formula  symmetry  method  remark  ΔHf [eV/atom]
monoclinic Cu6Tl2SeS3  Cm  DFT (r2SCAN)  -  -0.3
tetragonal W3Nb2V  P4/mmm  hybrid DFT (HSE06)  -  0.0
ScZnGaAl  Pmmm  r²SCAN+SOC  -  -0.5
CuInSTe  I212121  PBEsol+D3  doubtful: it includes the strain energy of another functional's geometry  -0.4
MgHg3S2Te2  Amm2  hybrid DFT (HSE06)  -  -0.5
tetragonal RuV2  P4/mmm  optB86b-vdW  -  -0.3
K2Na2HgAs2  R-3m  mBEEF  -  -0.5
tetragonal MgCd2S2Te  I-4m2  hybrid DFT (HSE06)  -  -0.9